Formula & Space group & System & Functional & Remark & Result \\
\hline
SiH$_2$I on nickel-terminated δ-Ni$_2$Si(100) (axes b < a < c) with a pre-existing CO coverage of 5.7 per nm² & - & 1.05 nm² cell & optB88-vdW//rev-vdW-DF2 & the same calculation in rev-vdW-DF2 missed its lab check on clean surfaces; the layer rearranges into a higher form than its reference, and a lower one may exist & formation energy (gas-phase references: SiH$_4$, HI, H$_2$) -2.26 eV \\
diamond-cubic Ge & Fd-3m & C on Ge's site next to a vacancy of Ge, at the measured lattice, charge -2, C3v symmetry, local vibrational mode: the only one, 2-fold degenerate & RPBE & - & harmonic wavenumber for a supercell of 64 lattice sites with single-k-point sampling 611 cm^-1 \\
clean Al(111) & - & surface Al atom (bonded to 9 Al, and to Pt of the adsorbate; 0.2 Å above the adsorbate-free surface's top heavy atom) beside reacted Pt(MeCp)Me3 (split into C3H9Pt (on Al) and C6H7 (on Al)), coverage 0.91 per nm² & r2SCAN ΔSCF on r2SCAN+rVV10 geometries & its lab check passed, but had no case like this; other products may be lower & binding energy of the Al 2p3/2 photoemission line (zero at the Fermi level, calibrated using one measured line) 73.11 eV; Al 2p3/2 relative binding energy (substrate line set to zero) 0.45 eV; initial-state term of ΔE$_B$(Al 2p3/2) relative to the substrate line 0.46 eV; screening component of the substrate-referenced aluminum 2p3/2 binding-energy shift -0.01 eV \\
Si & Fd$\bar{3}$m & positive (interstitial-type) Frank partial with an As interstitial, Burgers vector 1/3⟨111⟩, line along ⟨110⟩, fault plane (111), core structure: 5/7 ring, with every atom fourfold, one defect per 15.4 Å of line & r2SCAN meta-GGA & - & As nearest-neighbour distance at the dislocation core (q = +1) 2.37 Å; q_Löwdin(As) at the dislocation core, defect charge q = +1 -0.01 e; distance from the dislocation core center to the most stable site, q = +1 1.7 Å; excess Voronoi volume, in the undecorated dislocation core, of the lowest-energy site for defect charge +1 2.4 % \\